Computed values

DFT (r2SCAN) run on rhombohedral LaAlO3 in R-3c, interstitial Na finished: distance from the Na atom to its nearest neighbour, O (charge +1) = 2.03 Å
DFT (r2SCAN) run on amorphous InGaZnO_x (In/Ga/Zn molar ratio 5/1/3), 13 O atoms (those within 4 Å of the defect) at an O vacancy (charge +2; the missing O was bonded to 4 In; nearest metals In at 2.1 Å, In at 2.4 Å, In at 2.5 Å, In at 2.6 Å and Zn at 3.7 Å) (remark: not checked against measurements; a learned potential made the glass; without the cell's charged background, about 0.2 eV higher per unit of positive charge) finished: mean initial-state O 1s binding-energy shift (relative to the same atoms without the defect) = 0.28 eV
PBEsol on r²SCAN geometries run on Ti in P6_3/mmc, #194, substitutional Mo solute on the Ti site at the (0001) deformation fault (I2) (remark: not checked against measurements; a lower structure may be missing) finished: segregation energy (on the site nearest the fault plane, negative if bound) = -0.205 eV
r²SCAN+rVV10 run on clean W(110) surface, WCl5 adsorbed, 1.13 nm² supercell (remark: a lower, reacted state exists) finished: molecular adsorption energy (negative if bound) = -6.14 eV
r²SCAN+rVV10 run on otherwise H-covered Si(001)-2×1, reaction B2H6(g) → BH3* + BH3(g) (dissociative adsorption; one BH3 stays on the Ga atom) at the two atoms of one dimer (bare Si and bare Ga), 2.36 nm² cell finished: length of the new B-Ga bond in the product = 2.29 Å
DFT (r2SCAN) run on beta-Si3N4 in P6_3/m, #176, N-site Se (SeN), N sublattice position coordinated by 3 Si atoms, mean separation 1.73 Å, total spin magnetization 0 μB (charge state +1), 1 μB (charge state 0), metastable state of the +1 defect (remark: one charge is never the lowest (negative U); one vibration describes it poorly; from an extrapolated curve; such barriers missed their lab check, and real ones can be far lower) finished: classical capture barrier from the configuration-coordinate curves (electron capture at charge +1) = 0.03 eV, Marcus capture barrier (electron capture at charge +1) = 0.03 eV, Marcus capture barrier (hole capture at charge 0) = 0.09 eV
transition-state theory on HSE06-D3(BJ)//r²SCAN+rVV10 run on amorphous HfO2 with 6.7 OH per nm², reaction O-H* + Hf(NMe2)4 → O-Hf(NMe2)3* + HNMe2 (Hf(NMe2)4 = tetrakis(dimethylamido)hafnium) at a full inhibitor layer of hexanethiol (bound by HexSH + OH* → C6H13S* + H2O; 4.2 per nm²), 1.19 nm² cell, gas at 10 Pa (remark: not checked against measurements; a higher saddle may lie on the way; from a constrained structure, not a true saddle; one patch of a glass that a learned potential made; the top may be a constrained point on the way into the layer; with estimated vibrations) finished: log10 of the rate constant of the reaction from the adsorbed state in s⁻¹ (250 °C) = -19.0
PBEsol + Landauer transport run on antiphase boundary on (0 1 1) with displacement vector 1/2[1 0 0] in fluorite AuAl2 (remark: the same calculation in r2SCAN missed its lab check on pure metals' clean boundaries) finished: specific resistance = 0.586 fΩ m², mean electron reflection probability = 29.7 %, Landauer conductance per area = 0.5079 ×10¹⁵ S/m²
ωB97M-V/SMD//B3LYP-D4 run on second transition state in the aqueous cleavage of the Si-N bond of SiF3-NH2 (a cluster model of silicon nitride) by acid hydrolysis with H3O⁺, 3 further explicit waters, etchant at 1 mol/L, associative path; at this point: H transfer finished: Si-N Wiberg bond order (bond to the leaving group) = 0.67, intrinsic atomic orbital charge on the central Si = 2.04 e, intrinsic atomic orbital charge on the leaving N = -0.93 e
PBEsol on HSE06 geometries run on alpha-quartz SiO2 in P3_221, #154, Cu interstitial (Cu_{i}), charge +2, spin 1/2, about C1 symmetry, nucleus: Cu with 4 O at 1.89 to 2.26 Å, part of the defect and with the most spin finished: net spin on the atom (in its Voronoi cell) = 0.596 electrons
PBE0-D3(BJ)//ωB97X-D3(BJ) run on gas-phase dissociative ionization e⁻ + Ge(NMe2)4 → Ge(NMe2)3 + NMe2⁺ + 2 e⁻ (remark: not checked against measurements; a ground state's spin is unsure; the ion is taken intact, though it has a lower isomer) finished: thermochemical threshold energy at 0 K = 11.59 eV
optB88-vdW//rev-vdW-DF2 run on reaction Al(Me-amd)Cl2* → Al(Me-amd)Cl* + Cl* on Al-terminated θ-CuAl2(001), Me-amd: N,N'-dimethylacetamidinate (remark: the same calculation in rev-vdW-DF2 missed its lab check) finished: activation barrier from the adsorbed reactant = 0.43 eV, energy of the transition state relative to the gas-phase reactant = -1.60 eV